DFT results

C15b Ni5Zr / SevenNet-0 (machine-learned potential) / average volume per atom: 12.5 Å^3/atom
K2CsBr3 [#71] / PBEsol / average volume per atom: 39.2 Å^3/atom